When the dissociative (e,2e) reaction of gas-phase RhF leading to F⁺ and atomic Rh is calculated with CCSD(T)//ωB97X-D3(BJ) (remark: not checked against measurements; a ground state's spin is unsure; an atom's spin-orbit lowering may be too small), the thermochemical threshold at 0 K is 21.28 eV.

We ran scalar-relativistic PBE0 on the Ar + Cd system (two neutral atoms in free space) (lowest unrestricted SCF solution located) (remark: the basis may hold a barely bound electron too tightly; unlike r2SCAN's) and found that its N↑ − N↓ at 0.45 Å separation is 2.